compound; space group; case; method; surface energy σ [J/m^2]
rocksalt LuBi; -; (110) slab; r2SCAN+rVV10; 1.02
La3Pd4Al7; C2/m; (10-1) slab; r2SCAN+rVV10; 1.34